DFT results

Mo2S3Te in P-6m2, #187 (P3m1-type order, 12% pairs of dissimilar atoms) was studied in rev-vdW-DF2, where its formation energy equals -0.8 eV atom⁻¹.
Within CHGNet 0.3.0 (machine-learned potential), CaHf4O8 in R-3m (remark: doubtful: it relaxed to a cell whose proportions differ from the given one's by over 8%) is found to have a lowest optical phonon frequency at Γ (imaginary shown as negative) of -26.60 cm-1.
Measurements on PbTiO3 (P4mm) find a formation enthalpy of -1195 kJ/mol, or -2.4765 eV/atom (298 K). Within DFT (PBE), pre-perovskite lead titanium oxide in I4/m, #87 is found to have a formation energy of -2.3 eV atom⁻¹.
NiO8ICl in R3, #146 was studied in rVV10, where its single-crystal elastic constant C44 equals 17.58 GPa, its maximum site-projected spin moment equals 1.524 μ_B and its Voigt-Reuss-Hill Poisson ratio ν_VRH equals 0.215.